Computed values

Within r2SCAN meta-GGA, Hf6 N6 Sc1 Sn2 (P-3m1, trigonal) is found to have a V/N of 14 Å^3/atom.
Be1 Pt1 (P4/mmm, tetragonal) was studied in r2SCAN meta-GGA, where its formation energy from the elements equals -0.8 eV per atom.
silver hexafluorogermanate (P321, trigonal) was studied in r2SCAN meta-GGA, where its self-trapped hole (STH) binding energy equals 1.46 eV and its depth of the hole polaron level equals 3.23 eV.
Within r2SCAN+rVV10, Bi1 Rb1 Sr1 (P4/nmm, tetragonal) is found to have a density of 4.51 g cm⁻³, a formation energy with respect to competing phases of 25 meV/atom and an E_coh per atom of 2.63 eV per atom.
Zn7HfPO4N5 (Cc) was studied in HSE06 hybrid DFT, where its total magnetic moment per atom equals 0.0 μ_B/atom.
tin arsenide (Pbam, orthorhombic) was studied in r2SCAN+rVV10, where its total magnetic moment per atom equals 0.0 μ_B/atom.
As2 Ga4 O9 (Pbam, orthorhombic) was studied in HSE06 hybrid DFT, where its total magnetic moment per atom equals 0.0 μ_B/atom.
Within r2SCAN+rVV10, Bi2 Mg1 Te4 (C2/m, monoclinic) is found to have a bulk modulus of 28 GPa.
Within r2SCAN+rVV10, HgAl2S4 (I-42m) is found to have an elastic shear modulus of 22 GPa and a Young's modulus of 56 GPa.
Y3Bi5O8I4Br4 (Cmm2) was studied in r2SCAN+rVV10, where its bulk modulus equals 39 GPa.
Within r2SCANh, Mg6 O32 Ti9 Zn8 (R-3m, rhombohedral) is found to have a theoretical bandgap energy of 4.0 eV.
Within r2SCAN meta-GGA, a Ba2 H6 Rh1(103) slab (I4/mmm, tetragonal) is found to have a WF of 3.3 eV.
Within r2SCAN meta-GGA, C15b LaMgNi4 is found to have a bulk modulus of 118 GPa.
AgCu2TaSe4 (Pma2) was studied in r2SCAN meta-GGA, where its density equals 6.11 g cm⁻³, its formation energy with respect to competing phases equals -3 meV/atom and its E_coh per atom equals 4.16 eV per atom.
Within r2SCAN meta-GGA, a chalcopyrite magnesium silicon phosphide(110) slab is found to have a surface energy per unit area of 0.9 J m⁻².
Within r2SCAN meta-GGA, interstitial H in Mn9Fe11Ge12 (P-62m) is found to have an Eb of one added H atom of -0.14 eV and a change in total cell magnetisation on addition of one hydrogen atom of -1.1 μB.
Ir2 Os1 Ta1 (Cmcm, orthorhombic) was studied in r2SCAN meta-GGA, where its formation energy from the elements equals -0.6 eV per atom.
NdMgSi2 (I41/amd) was studied in r2SCAN meta-GGA, where its elastic shear modulus equals 57 GPa and its Young's modulus equals 138 GPa.
Within r2SCAN meta-GGA, Ni2Cu49Ge6 (C2/m) is found to have a density of 9.09 g cm⁻³, a formation energy with respect to competing phases of 17 meV/atom, an E_coh per atom of 3.92 eV per atom and an electronic density of states at the Fermi level N(EF) of 0.32 per eV per atom.
Within r2SCAN meta-GGA, Co3 Mo2 Nb2 Ni1 Si4 (P1, triclinic) is found to have a maximum local moment m_max of 0.68 μB, a volume magnetization μ0M of 0.00 T, a magnitude of the spin polarization at the Fermi level of 0.00 % and an E(lowest non-FM order) − E(FM) of -7 meV per magnetic atom.
Within r2SCAN meta-GGA, a calcium zirconium oxide(02-21) slab (R3c, rhombohedral) is found to have a surface energy per unit area of 1.6 J m⁻².
The (2-1-13) surface of Pb2MgTeO6 (R-3) was studied in r2SCAN+rVV10, where its surface energy per unit area equals 1.2 J m⁻².
Within HSE06 hybrid DFT, AgAl5S8 (P-42m) is found to have a theoretical smallest direct gap of 3.24 eV and a bandgap calculated with spin–orbit coupling (SOC) of 2.92 eV.
Within r2SCAN+D4, Ba3 Se5 V1 (I4/mcm, tetragonal) (remark: the magnetic order is undecided) is found to have a maximum local moment m_max of 0.97 μB and a volume magnetization μ0M of 0.04 T.
Within r2SCAN meta-GGA, the (10-14) surface of CoOs3Si4 (R3) is found to have a surface energy per unit area of 2.2 J m⁻².
Be1 I6 Zr1 (Cm, monoclinic) was studied in r2SCAN meta-GGA, where its V/N equals 41 Å^3/atom.
Within r2SCAN meta-GGA, hexagonal Mn3Sn is found to have a density of 7.14 g cm⁻³, a formation energy with respect to competing phases of 17 meV/atom, an E_coh per atom of 3.28 eV per atom and an electronic density of states at the Fermi level N(EF) of 0.72 per eV per atom.
Within r2SCAN meta-GGA, Cu2 Ni1 Si1 (P-3m1, trigonal) is found to have a total magnetic moment per atom of 0.0 μ_B/atom.
Within RPBE, a Ga5 Ho3(111) slab (Cmcm, orthorhombic) is found to have a RPBE adsorption energy of H of -0.42 eV.
LiBaSr2Mg2CuP4 (P3) was studied in the study of doping limits (r2SCAN, against HSE06's band edges), where its p-type doping limit above the VBM equals -0.09 eV and its CBM energy minus n-type Fermi-level pinning energy equals 0.64 eV.
Within HSE06 without dispersion (on r2SCAN+rVV10's structures), Mo2 O11 V2 (R-3m, rhombohedral) (scheme: MBD-FI, parts: layers) is found to have a HSE06 exfoliation energy without dispersion correction of 7.8 meV/Å².
Within HSE06 hybrid DFT, Be3 Mg1 S2 Se3 Zn1 (Cmc21, orthorhombic) (carriers: holes) is found to have a HSE06 hole effective mass along the lightest direction of 0.26 m0, an assured valence-band density of states effective mass at the HSE06 level of 1.21 m0, a valence band complexity factor Nv*K* from HSE06 of 2.6, an assured HSE06 complexity factor for holes of 2.6 and a minimum same-k energy spacing between the topmost valence band and the next near the valence band maximum in HSE06 of 0.41 eV.